Calculated properties

Cs2US2F2 (space group C2/m) / r²SCAN+rVV10 / magnitude of CQ(S): 0.878 MHz / S NQR frequency ν_NQR (highest line): 0.449 MHz / Vzz at the F nucleus: 1.81 ×10²¹ V/m² / asymmetry parameter η of the F EFG tensor: 0.37
Y6Ge2SbSe3 (space group C2/m) / r²SCAN+rVV10 / magnitude of CQ(Sb): 27.4 MHz / Sb NQR frequency ν_NQR (highest line): 8.08 MHz
V4SiC2S (space group P-6m2) / DFT-r2SCAN / magnitude of CQ(S): 3.74 MHz / S NQR frequency ν_NQR (highest line): 1.87 MHz
Cs2Ca(TeO3)2 (space group R-3m) / DFT-r2SCAN / magnitude of CQ(O): 6.34 MHz / O NQR frequency ν_NQR (highest line): 1.90 MHz